First-principles data

Task: estimate the r2SCAN+rVV10 result for the reaction Si-O + HF → Si-F + H-O of one molecule with one Si-O bond in bond-switching model of amorphous SiO$_2$ at normal density (at one 1.64 Å bond picked for a low transition state, with the attacked Si bonded to 4 O, and the leaving O to 2 Si at an angle of 129° to the bond, in the product) (remark: the glass is a bond-switching model).
Answer: distance from the attacked Si to the leaving O 3.44 Å, distance from the attacked Si to the molecule's F 1.60 Å, distance from the molecule's F to the transferred H 1.96 Å and distance from the leaving O to the transferred H 0.96 Å

Q: What does r2SCAN+rVV10 give for the reaction Si-O + NH3 → Si-NH2 + H-O of one molecule with one Si-O bond in glassy Si$_2$N$_2$O (at one 1.63 Å bond picked for a low transition state, with the attacked Si bonded to 3 O and 1 N, and the leaving O to 2 Si at an angle of 122° to the bond, in the product) (remark: a learned potential made the glass; the attacked bond doesn't fully break)?
A: The distance from the attacked Si to the leaving O is 1.96 Å, the distance from the attacked Si to the molecule's N is 1.71 Å, the distance from the molecule's N to the transferred H is 2.37 Å and the distance from the leaving O to the transferred H is 0.98 Å.

Q: What does r2SCAN+rVV10 give for the reaction Si-O + NH3 → Si-NH2 + H-O of one molecule with one Si-O bond in Si$_{40}$O$_{40}$N$_{18}$C$_{10}$H$_{14}$ model of amorphous SiOCN with 11 at.% hydrogen (at one 1.68 Å bond picked for a low transition state, with the attacked Si bonded to 2 O, 1 N and 1 C, and the leaving O to 2 Si at an angle of 153° to the bond, with the molecule beside it, before it reacts) (remark: the glass is a bond-switching model; other bonds change too)?
A: The distance from the attacked Si to the leaving O is 1.69 Å, the distance from the attacked Si to the molecule's N is 3.13 Å, the distance from the molecule's N to the transferred H is 1.02 Å and the distance from the leaving O to the transferred H is 2.38 Å.

Task: estimate the r2SCAN+rVV10 result for the reaction Si-O + NH3 → Si-NH2 + H-O of one molecule with one Si-O bond in glassy MgSiO$_3$ (at one 1.65 Å bond picked for a low transition state, with the attacked Si bonded to 4 O, and the leaving O to 1 Si and 2 Mg at angles of 93° and 113° to the bond, at the transition state) (remark: a learned potential made the glass; other bonds change too; the highest of 2 saddles).
Answer: distance from the attacked Si to the leaving O 2.20 Å, distance from the attacked Si to the molecule's N 1.83 Å, distance from the molecule's N to the transferred H 2.19 Å and distance from the leaving O to the transferred H 0.97 Å